{"formula": "atomic H adsorbed as a layer on the Si-terminated (110) face of Mo3Si", "case": "10.3 H/nm²", "xc": "rev-vdW-DF2", "remark": "this method missed its lab check on pure metals", "mean adsorption energy of H per atom, gas-phase ½ H2 reference, negative if exothermic [eV]": -0.15}